First-principles data

r2SCAN predicts that the (001) surface of CeRuSn [C2/m] (9.6 Å film) (remark: doubtful: the average over energy may be far from the value at the Fermi level itself, and can even change the other way) has a near-Fermi-level density of states (DOS, window half-width ≈ 0.2 eV) of 0.772 states/eV per atom.
PBEsol+U predicts that a neutral N vacancy (VN) (site 2 of 3) in CsNiC3N3S3 [P21/c, no. 14] (periodic cell with 44 atoms) has a net spin magnetization integrated over the cell of 7 μ_B and a largest atomic spin magnetic moment of 1.580 μ_B.